1. monoclinic HfO2 (space group P21/c), C on O's site, on the O site with 4 Hf neighbours at a mean 2.20 Å, net spin 1 μB at charge -1 and 0 μB at charge -2: HISS (remark: one charge is never the lowest (negative U); the host also self-traps holes; such values missed their lab check) FWHM at 0 K of the luminescence from hole capture by a centre of charge -2 0.51 eV